Simulation summary

GaAlPSb (space group Pmm2)
functional: DFT-PBEsol
bulk modulus: 66 GPa

cubic ZrSi (space group Fm3̄m, #225), on the lattice of ZrAs
functional: PET-OMat-S (machine-learned potential)
bulk modulus: 96 GPa

tetragonal Mn₂OS (space group P4̄m2, #115)
functional: PET-OMat-S (machine-learned potential)
bulk modulus: 71 GPa

tetragonal In₃P₂As (space group I4̄m2, #119)
functional: r²SCAN+D4
bulk modulus: 66 GPa

monoclinic ordered Hf₀.₅Zr₀.₅Cl₄ (space group P2, #3)
functional: MACE-MPA-0+D3(BJ) (machine-learned potential)
bulk modulus: 14 GPa

tetragonal NiCu₂Hg (space group P4/mmm, #123)
functional: PET-OMat-S (machine-learned potential)
bulk modulus: 133 GPa

rhombohedral MoMn₃Ge₄ (space group R3, #146)
functional: MACE-MPA-0 (machine-learned potential)
bulk modulus: 103 GPa

cubic AlSbO₃ (space group Pm3̄m, #221)
functional: DFT-PBE
bulk modulus: 190 GPa

monoclinic ZrSSe (space group C2/m, #12)
functional: PBE+D3(BJ)
bulk modulus: 37 GPa

body-centered cubic K
functional: DFT-PBEsol
bulk modulus: 4 GPa
expt.: bulk modulus 3.2 GPa (isothermal)

hexagonal Pb₆Se₅Te (space group P6̄m2, #187)
functional: PET-OMat-S (machine-learned potential)
bulk modulus: 36 GPa

orthorhombic NaAuO (space group Cmme, #67)
functional: MACE-MPA-0 (machine-learned potential)
bulk modulus: 34 GPa

hexagonal GaAs (space group P6₃/mmc, #194)
functional: DFT-PBEsol
bulk modulus: 83 GPa
expt.: GaAs (F-43m): bulk modulus 74.66 GPa (298 K, isothermal)

Co6MnO8 (space group Fm-3m)
functional: PET-OMat-S (machine-learned potential)
remark: not the ground state
bulk modulus: 145 GPa

MnCo7 (space group Pmm2)
functional: MACE-MPA-0 (machine-learned potential)
bulk modulus: 145 GPa

monoclinic HfZrTi₂N₄ (space group C2/m, #12)
functional: SevenNet-l3i5 (machine-learned potential)
bulk modulus: 249 GPa